Computed values

[r²SCAN+rVV10] Bi2 Mg8 Te5 in I-4m2: enthalpy of formation = -0.78 eV per atom